[DFT (r2SCAN)] HfPt5Zn2 in No. 139: volume = 15.2 Å³ per atom
[DFT (PBE)] Ce3Co11B4 in No. 191: calculated band gap = 0.00 eV
[DFT (r2SCAN)] cubic perovskite CsMgH3: calculated band gap = 2.52 eV
[DFT (r2SCAN)] YFeNi4 in No. 187: formation energy = -0.23 eV per atom